Crystal; System; Theory; Remark; Core-level C 1s binding energy (from the vacuum level of the adsorbate-free surface, calibrated to one measured line) [eV]
amorphous SiO2 bearing 4.1 OH groups per square nanometer; "C atom (in C4H12N2Sn; bonded to 3 H and N; one of 4 alike) of the adsorbed product of the step O-H* + O-Sn(NMe2)3* → (O)2Sn(NMe2)2* + HNMe2 (earlier: Sn(NMe2)4 binds at O-H and loses NMe2 as HNMe2), areal coverage of 0.69 per square nanometer"; HSE06 ΔSCF on r2SCAN+rVV10 geometries; "its lab check passed, but had no case like this; one small patch, and a learned potential made the glass; the surface is metastable, as it has a lower form; the product may have lower forms"; 291.67